{"formula": "FeB2", "sg": "R-3m", "xc": "r2SCAN", "bulk modulus [GPa]": 226}